Computed values

compound & space group & theory & D(E$_F$) [per eV per atom] \\
\hline
Ca2PdAl7 & P-4m2 & DFT (r2SCAN) & 0.31 \\
hexagonal Al$_2$Pd$_3$Sc$_3$ & No. 193 & DFT (r2SCAN) & 0.65 \\
monoclinic Bi$_3$Pt$_2$Te & No. 4 & r²SCAN+rVV10 & 0.43 \\
hexagonal IrFe$_3$Nb$_2$ & No. 194 & DFT (r2SCAN) & 0.87 \\
tetragonal Al$_2$Rh$_2$Co$_2$MnTi & No. 115 & DFT (r2SCAN) & 0.18 \\
orthorhombic ErAsSe & No. 62 & DFT (r2SCAN) & 0.008 \\
orthorhombic Nb$_2$CoCaN$_4$ & No. 63 & DFT (r2SCAN) & 0.10 \\
monoclinic PdNi$_3$Ge$_4$ & No. 6 & DFT (r2SCAN) & 0.30 \\
Sr2MgPt4Si3 & P-4m2 & DFT (r2SCAN) & 0.54 \\
orthorhombic RuNi$_3$La$_4$ & No. 25 & DFT (r2SCAN) & 0.72 \\
orthorhombic CuPtRhSc & No. 47 & DFT (r2SCAN) & 0.50 \\
tetragonal Al$_5$AuFe$_4$ & No. 123 & DFT (r2SCAN) & 0.41 \\
Zr3RhGa3 & Cmcm & DFT (r2SCAN) & 0.77 \\
monoclinic BiGa$_2$Sr & No. 11 & r²SCAN+rVV10 & 0.40 \\
tetragonal RhRuCaC$_2$ & No. 119 & DFT (r2SCAN) & 0.34 \\
hexagonal Mg$_3$Sc & No. 194 & DFT (r2SCAN) & 0.95 \\
tetragonal PtBa$_2$O$_4$ & No. 139 & DFT (r2SCAN) & 0.44 \\
hexagonal Sn$_2$Pt$_3$Sr & No. 191 & DFT (r2SCAN) & 0.76 \\
orthorhombic TaZr$_3$N$_2$ & No. 63 & DFT (r2SCAN) & 0.37 \\
Fe2Pt8In & C2/m & DFT (r2SCAN) & 0.63 \\
orthorhombic Sn$_4$Ir$_2$Sc$_5$ & No. 55 & DFT (r2SCAN) & 0.42 \\
monoclinic AgCuBa$_3$ & No. 12 & r²SCAN+rVV10 & 0.81 \\
hexagonal Al$_3$ReCe$_2$ & No. 194 & DFT (r2SCAN) & 0.72 \\
cubic PdNi$_2$ & No. 227 & DFT (r2SCAN) & 1.39 \\
orthorhombic Ga$_2$Zn$_2$Ti$_3$ & No. 65 & DFT (r2SCAN) & 0.51 \\
tetragonal InPd$_3$La$_2$Si$_4$ & No. 115 & DFT (r2SCAN) & 0.34 \\
tetragonal In$_3$Au$_4$MgSr$_2$ & No. 115 & DFT (r2SCAN) & 0.54 \\
MgZrGaAl & Pmmm & DFT (r2SCAN) & 0.26 \\
tetragonal Ir$_3$TiLa$_2$P$_4$ & No. 115 & DFT (r2SCAN) & 0.25 \\
Cu6GaSn & Pmm2 & DFT (r2SCAN) & 0.28 \\
tetragonal Zn$_2$Au$_2$Y & No. 139 & DFT (r2SCAN) & 0.42 \\
tetragonal AgFeCa$_2$N & No. 123 & DFT (r2SCAN) & 0.77 \\